Simulation summary

Task: estimate the r2SCAN+SOC result for the (100) surface of PtZn3 (No. 139) (3.7 Å thick film) (remark: doubtful: it includes the strain energy of another functional's geometry).
Answer: E_surf 1.19 J/m2

Q: What does MACE-MPA-0 (machine-learned potential) give for LiTlSSe (I212121)?
A: The ΔE_f is -0.63 eV/atom.

Task: estimate the HSE12 result for Au4Cu (I4/mmm) (remark: doubtful).
Answer: near-Fermi-level density of states (DOS, window half-width ≈ 0.4 eV) 0.201 states/eV per atom

Task: estimate the r2SCAN+rVV10 result for YScSb2 (No. 59).
Answer: cell volume per atom 27.4 Å³/atom